Computed values

Within our DFT code (r²SCAN), GaAs containing 10^20.55 Zn atoms/cm³, grown at 800 °C and anion richness 0.7 (0 = anion-poor, 1 = anion-rich) is found to have a decimal logarithm of the hole number density per cubic centimetre of 20.55, a log10 of the solid solubility limit in atoms/cm³ of 20.67 and a dopant supersaturation of -0.0783 eV.

SnS, doped with 10^18.63 cm⁻³ Na, grown at 300 °C with anion share 1 was studied in our DFT code (r²SCAN), where its decimal logarithm of the hole number density per cubic centimetre equals 19.46 and its dopant supersaturation equals -0.278 eV.

CuI containing 10^17 Zn atoms/cm³, grown at 200 °C and anion richness 0.77 (0 = anion-poor, 1 = anion-rich) was studied in VASP (PBEsol with hybrid band edges), where its decimal logarithm of the hole number density per cubic centimetre equals 18.66 and its acceptor depth equals 0.150 eV.

Within HSE (25% exact exchange, 33% in cubic BN) defect energies in mass action, BAs, doped with 10^18.75 cm⁻³ Be, grown at 900 °C with anion share 0.5 is found to have a decimal logarithm of the hole number density per cubic centimetre of 18.75, a log10 of the solid solubility limit in atoms/cm³ of 19.02 and a dopant supersaturation of -0.129 eV.

Within VASP (PBEsol), GaSb, doped with 10^20.6 cm⁻³ Zn, grown at 700 °C with anion share 0.75 and 10^−1 bar of hydrogen, annealed at 400 °C is found to have a decimal logarithm of the hole number density per cubic centimetre of 20.60.

as-grown cubic BN with 10^19.5 cm⁻³ Be doping (growth conditions: 1100 °C, anion share 0.5) was studied in our DFT code (r²SCAN), where its decimal logarithm of the hole number density per cubic centimetre equals 18.99, its acceptor depth equals 0.174 eV, its common logarithm of the compensating charge per cubic centimetre equals 16.19 and its dopant supersaturation equals 0.985 eV.

Within VASP (PBEsol with hybrid band edges), annealed B-doped Si (B content 10^20.25 cm⁻³, growth temperature 500 °C, hydrogen pressure during growth 10^0 bar, annealing temperature 500 °C) is found to have a decimal logarithm of the hole number density per cubic centimetre of 20.24, a common logarithm of the compensating charge per cubic centimetre of 12.03 and a dopant supersaturation of 0.757 eV.

a sample of BP with 10^19.65 Be and 10^15.4 N dopant atoms per cubic centimeter that was grown at 1100 °C (anion share 0.5, hydrogen pressure 10^−1 bar) before annealing at 700 °C was studied in VASP (PBEsol with hybrid band edges), where its decimal logarithm of the hole number density per cubic centimetre equals 19.64, its acceptor depth equals 0.0792 eV, its common logarithm of the compensating charge per cubic centimetre equals 17.46, its log10 of the solid solubility limit in atoms/cm³ equals 17.39 and its dopant supersaturation equals 0.494 eV.